Calculated properties

- B at the fcc Ir Σ9 (114)[1$\bar{1}$0] symmetric tilt GB, areal solute density 1/1.25 nm⁻²: RPBE (remark: the same calculation in r2SCAN missed its lab check) E$_{seg}$ at the most stable segregation site, relative to an interstitial site in bulk Ir (negative if bound) -1.56 eV